At the r²SCAN+rVV10 level, amorphous hafnium yttrium oxide (Y/(Hf+Y) = 0.48) (remark: a learned potential made the glass; this method failed its lab check; its conductivities tend to be low) shows a vibrational thermal conductivity at 600 K in the Allen–Feldman model of 0.998 W/mK.

At the r²SCAN+rVV10 level, amorphous Ge40As13S31Te16 (remark: a learned potential made the glass; this method failed its lab check; its conductivities tend to be low) shows a vibrational thermal conductivity at 600 K in the Allen–Feldman model of 0.188 W/mK.

At the r²SCAN+rVV10 level, amorphous tin gallium zinc oxide (Ga/(Sn+Ga+Zn) = 0.38, Zn/(Sn+Ga+Zn) = 0.09) (remark: a learned potential made the glass) shows a harmonic lattice specific heat CV at 100 K of 0.171 J/g·K, a harmonic lattice specific heat CV at 150 K of 0.257 J/g·K, a harmonic lattice specific heat CV at 200 K of 0.326 J/g·K, a harmonic lattice specific heat CV at 250 K of 0.377 J/g·K, a harmonic lattice specific heat CV at room temperature of 0.415 J/g·K and a harmonic lattice specific heat CV at 400 K of 0.464 J/g·K.

At the r²SCAN+rVV10 level, amorphous titanium bismuth silicon oxide (Bi/(Ti+Bi+Si) = 0.08, Si/(Ti+Bi+Si) = 0.07) (remark: a learned potential made the glass) shows a gravimetric density of 4.252 g/cm³, a Young modulus of 108.886 GPa, a mean cation coordination number of 5.493, an average nearest-neighbor bond length of 1.962 Å and an energy of formation of -3.137 eV/atom.

According to r²SCAN+rVV10, amorphous tantalum titanium oxide (Ti/(Ta+Ti) = 0.3) (remark: a learned potential made the glass) has a specific mass of 6.70 g/cm³.

At the r²SCAN+rVV10 level, a-Sb–Te–Se (37 at.% Sb, 55 at.% Te and 8 at.% Se) (remark: a learned potential made the glass) shows a harmonic lattice specific heat CV at 100 K of 0.173 J/g·K, a harmonic lattice specific heat CV at 150 K of 0.189 J/g·K, a harmonic lattice specific heat CV at 200 K of 0.196 J/g·K, a harmonic lattice specific heat CV at 250 K of 0.199 J/g·K, a harmonic lattice specific heat CV at room temperature of 0.201 J/g·K and a harmonic lattice specific heat CV at 400 K of 0.203 J/g·K.

At the r²SCAN with HSE06's shift level, a-Si:H (36 at.% H, ρ = 1.839 g/cm³) (remark: a learned potential made the glass; this method failed a lab check: refractive index) shows a RI at 633 nm of 3.157.

According to r²SCAN, a-WSi (atomic ratio W:Si = 60:40) (remark: a learned potential made the glass) has a harmonic lattice specific heat CV at 100 K of 0.111 J/g·K, a harmonic lattice specific heat CV at 150 K of 0.145 J/g·K, a harmonic lattice specific heat CV at 200 K of 0.165 J/g·K, a harmonic lattice specific heat CV at 250 K of 0.177 J/g·K, a harmonic lattice specific heat CV at room temperature of 0.184 J/g·K and a harmonic lattice specific heat CV at 400 K of 0.193 J/g·K.

According to r²SCAN+rVV10, a-Ge–Si–Te–Se (29 at.% Ge, 13 at.% Si, 42 at.% Te and 16 at.% Se) (remark: a learned potential made the glass) has a harmonic lattice specific heat CV at 100 K of 0.193 J/g·K, a harmonic lattice specific heat CV at 150 K of 0.226 J/g·K, a harmonic lattice specific heat CV at 200 K of 0.243 J/g·K, a harmonic lattice specific heat CV at 250 K of 0.253 J/g·K, a harmonic lattice specific heat CV at room temperature of 0.259 J/g·K and a harmonic lattice specific heat CV at 400 K of 0.265 J/g·K.

At the r²SCAN+rVV10 level, amorphous Ge44Si26Se30 (remark: a learned potential made the glass) shows an electronic dielectric constant εel of 14.6 and an εs of 19.5.

At the r²SCAN+rVV10 level, amorphous Y70Al11Zr10Hf9 oxynitride with 12% N (remark: a learned potential made the glass) shows an average BEC of Al of 2.68 e, an average BEC of Hf of 4.54 e, an average BEC of N of -2.96 e, an average BEC of O of -2.43 e, an average BEC of Y of 3.71 e and an average BEC of Zr of 4.52 e.

At the r²SCAN+rVV10 level, amorphous silicon calcium oxide (Ca/(Si+Ca) = 0.37) (remark: a learned potential made the glass) shows an average BEC of Ca of 2.34 e, an average BEC of O of -1.73 e and an average BEC of Si of 3.10 e.

At the r²SCAN level, amorphous tantalum hafnium niobium oxide (Hf/(Ta+Hf+Nb) = 0.21, Nb/(Ta+Hf+Nb) = 0.08) (remark: a learned potential made the glass) shows a low-frequency dielectric constant of 19.216.

According to r²SCAN+rVV10, a-Ge–Sb–Te–Se (25 at.% Ge, 45 at.% Sb, 16 at.% Te and 14 at.% Se) (remark: a learned potential made the glass) has a gravimetric density of 5.664 g/cm³, a Young modulus of 31.617 GPa, a mean coordination of 3.033, an average nearest-neighbor bond length of 2.719 Å and an energy of formation of 0.043 eV/atom.

According to r²SCAN+rVV10, a-Ge–As–Te–Se (24 at.% Ge, 31 at.% As, 8 at.% Te and 37 at.% Se) (remark: a learned potential made the glass; this method failed its lab check; its conductivities tend to be low) has a κAF at room temperature of 0.150 W/mK and a Dth at room temperature of 0.109 mm²/s.

At the r²SCAN+rVV10 level, a-Ge–Sb–Se (9 at.% Ge, 16 at.% Sb and 75 at.% Se) (remark: a learned potential made the glass) shows a specific mass of 4.66 g/cm³.